Computed values

tetragonal zircon VBiO4, (001) in-plane biaxial strain of +2.25% by HSE06 → calculated electronic band gap 4.10 eV
Ag3Al2GaS6 (P31m) by DD-r2SCANH → calculated electronic band gap 2.71 eV
AlGaIn2As2P2 (Cm) by HSE06 → calculated electronic band gap 1.50 eV
LiCsS (P-6m2) by r²SCAN → calculated electronic band gap 2.78 eV